## rock-salt MgS [Fm-3m]
GW (G₀W₀@PBE) results
calculated band gap: 4.2 eV

## Sc₂TeSe [P6̄m2], (112̄0)-oriented surface, 3.9 Å thick layer
r2SCAN results
calculated band gap: 0.0 eV